Computed values

Task: estimate the DFT-PBE result for arsenic on the selenium site (As_Se) (site 5 of 8) in Hg₃Zn₅Se₈ [Pm] (x_As = 12.5%).
Answer: cell length a 7.287 Å, lattice parameter b 4.113 Å, lattice parameter c 14.07 Å, doped-site bond distance d_avg, averaged over the 4 nearest neighbours 2.537 Å and atomic volume change ΔΩ/Ω_0 -0.634 %